First-principles data

Crystal & Space group & System & Theory & Remark & Result \\
\hline
SrLaGa4 & P6/mmm & interstitial N & r2SCAN meta-GGA & - & binding energy of an extra nitrogen atom to the host lattice 0.40 eV; ΔV on adding one N atom 2.9 Å³ \\
ScSbO4 & Cmmm & - & HSE06 hybrid DFT & - & theoretical bandgap energy 3.50 eV \\
GaSc$_{2}$Te & Cmcm, no. 63 & $\mathrm{Va_{Ga}}^{0}$ center, Ga-rich & r2SCAN meta-GGA & - & formation energy 2.75 eV \\
Ta$_{3}$Ba$_{2}$RbO$_{10}$ & P4/mmm, no. 123 & - & HSE06 hybrid DFT & - & theoretical bandgap energy 3.39 eV \\
Ta3MnFe8 & P3m1 & neutral Fe vacancy, Fe-rich & r2SCAN meta-GGA & - & formation energy 1.93 eV \\
Ni$_{8}$Zn$_{7}$CuO$_{16}$ & C2/m, no. 12 & - & r²SCAN+U & - & shear modulus 83 GPa; Young modulus 219 GPa \\
Ti2VIn & Cmcm & (110) surface, slab: large & the study of adsorption in BEEF-vdW (on RPBE's structures) & - & BEEF-vdW ensemble uncertainty in the H adsorption energy 0.07 eV \\
SrPd6Ga4 & P-6m2 & - & r²SCAN+rVV10 & - & magnetic moment per atom 0.00 μB per atom \\
YGd$_{3}$O$_{6}$ (21$\bar{3}$4) & R$\bar{3}$, no. 148 & - & band alignment (HSE06, as a correction to r²SCAN) & about 0.3 eV less on a face of like energy & E$_{v}$(InP) − E$_{v}$ at the HSE06 level 0.26 eV; limiting band-offset barrier for carriers from InP at the most stable face (HSE06) 0.26 eV \\
scheelite strontium tungsten oxide (001) & I4$_{1}$/a, no. 88 & - & r²SCAN+U & - & semi-local DFT electron affinity (EA) 2.56 eV; IE (semilocal DFT) 7.59 eV \\
CoCa$_{16}$Si$_{7}$O$_{32}$ & P1, no. 1 & - & r²SCAN0 & the magnetic order is undecided & magnetic moment per atom 0.09 μB per atom \\
Al$_{2}$Cd & P$\bar{3}$m1, no. 164 & - & r2SCAN meta-GGA & - & average volume per atom 18.1 Å3/atom \\
Fe$_{2}$Na$_{4}$K$_{2}$O$_{5}$ & P4$_{2}$/mnm, no. 136 & - & r²SCAN+U & - & average volume per atom 16.1 Å3/atom \\
Zn$_{16}$Si$_{7}$CO$_{32}$ (001) & Cm, no. 8 & - & r2SCAN meta-GGA & - & γ$_{surf}$ 0.95 J/m^2 \\
scheelite-type yttrium vanadate & - & - & the RPA on formation and cohesion (on r²SCAN's orbitals) & - & ΔE$_{f}$^RPA -3.15 eV/atom \\
GaMoGe (2$\bar{1}$$\bar{1}$1) & P3$_{2}$12, no. 153 & - & the study of adsorption in HSE06 (starting from r²SCAN's structures) & - & CO adsorption energy (HSE06) -1.905 eV \\
Ba$_{8}$Zn$_{7}$PdC$_{8}$O$_{24}$F$_{16}$ & P$\bar{6}$, no. 174 & - & r2SCAN meta-GGA & - & E$_{form}$ -2.51 eV/atom \\
Ni$_{6}$TaZr (001) & Pmma, no. 51 & without spin polarization & r2SCAN meta-GGA & - & γ$_{surf}$ 2.22 J/m^2 \\
Sm$_{2}$BaTe$_{4}$ (201) & Pnma, no. 62 & - & r²SCAN+rVV10 & may be polar & γ$_{surf}$ 0.67 J/m^2 \\
MgY$_{2}$Se$_{4}$ & Fd$\bar{3}$m, no. 227 & - & r2SCAN meta-GGA & - & theoretical bandgap energy 1.81 eV \\
Ti3Ga2C2 & P-3m1 & - & r2SCAN meta-GGA & - & bulk modulus K 146 GPa \\
NbBO$_{4}$ & F$\bar{4}$3m, no. 216 & - & HSE06 hybrid DFT & - & theoretical bandgap energy 6.19 eV \\
Sn$_{3}$Cu$_{2}$Ca$_{2}$ & Cmcm, no. 63 & - & r2SCAN meta-GGA & - & average volume per atom 23.1 Å3/atom \\
Cu$_{2}$BaGeS$_{4}$ & P3$_{1}$21, no. 152 & - & r2SCAN meta-GGA & another defect is cheaper & minimum anti-site pair energy 2.52 eV \\
BiRhBa & Pnma, no. 62 & - & r2SCAN meta-GGA & - & calculated density 9.18 g/cm3; energy relative to the most stable decomposition products 165 meV per atom; energy of cohesion 3.83 eV/atom; N(E$_{F}$) 0.65 per eV per atom \\
Ni$_{4}$Hf$_{3}$As$_{4}$ (100) & Pm, no. 6 & - & the study of adsorption in BEEF-vdW (on RPBE's structures) & - & BEEF-vdW ensemble uncertainty in the H adsorption energy 0.12 eV; BEEF-vdW ensemble uncertainty in the Cl adsorption energy 0.14 eV; BEEF-vdW ensemble standard deviation of E$_{ads}$(H) − E$_{ads}$(Cl) 0.07 eV \\
Bi3InTa4O16 & P1 & - & r²SCAN+rVV10 & - & m$_{e}$* 2.36 m0 \\
Ga$_{4}$Ti$_{3}$Hf$_{2}$ (010) & Cmcm, no. 63 & - & r2SCAN meta-GGA & - & work function Φ 3.88 eV \\
spinel cadmium dichromium tetraoxide & - & - & r²SCAN+U & - & maximum local magnetic moment 2.49 Bohr magnetons; net magnetization 0.87 T; magnetic energy difference ΔE = E$_{other}$ − E$_{FM}$ (lowest-energy other order) 2 meV per magnetic atom \\
Pd$_{4}$S (tetrapalladium sulfide) & P$\bar{4}$2$_{1}$c, no. 114 & (100) facet & r2SCAN meta-GGA & - & γ$_{surf}$ 1.24 J/m^2 \\
Rh$_{2}$SrGe$_{2}$ (100) & I4/mmm, no. 139 & slab: large & RPBE & - & RPBE adsorption energy of CO -1.682 eV \\
spinel Y2CdSe4 & Fd-3m & - & the study of doping limits (r²SCAN, against HSE06's band edges) & - & CBM energy minus n-type Fermi-level pinning energy -0.80 eV; E$_{F}$ − E$_{V}$ at the p-type doping limit 0.21 eV \\